{"formula": "orthorhombic PtNp", "sg": "Cmcm, No. 63", "case": "+1% biaxial strain in the (001) plane", "xc": "optB88-vdW", "magnetization M [μB per atom]": 1.94}